First-principles data

DFT-r2SCAN run on Mg5Rh6As [Immm] finished: ħω_p (intraband, unscreened) = 4.62 eV, lowest bare plasma energy over all polarisations = 4.21 eV, lowest plasmon energy = 17.48 eV, −ε′/ε″ (633 nm) = 0.24, percentage of solar radiation absorbed by an opaque slab = 40 %, luminous transmittance of a 10 nm thick film = 28 %